* NaAgO (F-43m): DFT (PBE) formation enthalpy -0.53 eV per atom
* Pb3ZrTi2O9 (Cm): r2SCAN meta-GGA (remark: doubtful: it includes the strain energy of another functional's geometry) formation enthalpy -2.59 eV per atom
* W3Mo3Co7 (R3m): r2SCAN meta-GGA (remark: doubtful) formation enthalpy 0.07 eV per atom
* In2AlGaAs3Sb (Amm2), Amm2 ordered phase, 100% dissimilar pairs: DFT (PBEsol) formation enthalpy -0.21 eV per atom
* Li3AlGa2S3Se3 (Cm): r2SCAN+D3(BJ) formation enthalpy -1.11 eV per atom
* MoSTe, two-dimensional crystal: revPBE (remark: doubtful: it includes the strain energy of another functional's geometry) formation enthalpy -0.48 eV per atom
* TaSiC2 (P3m1): r2SCAN meta-GGA formation enthalpy 0.34 eV per atom
* L12 Pt3Zn (Pm-3m): DFT (PBEsol) formation enthalpy -0.32 eV per atom